DFT (r2SCAN) run on cubic PbZr₃O₄F₆ [Fm-3m] finished: first moment of the normalized lead partial phonon density of states = 67 cm-1, first moment of the normalized zirconium partial phonon density of states = 241 cm-1, first moment of the normalized oxygen partial phonon density of states = 461 cm-1, first moment of the normalized fluorine partial phonon density of states = 298 cm-1
r2SCAN+rVV10 run on orthorhombic Nd₂Te₃ [Pnma], temperature: 300 K finished: third-order anharmonic force in classically sampled thermal configurations as a percent of the harmonic force = 18, percentage contribution of four-phonon processes to the scattering of heat-carrying phonons = 8, percentage contribution of tunneling to thermal conductivity = 10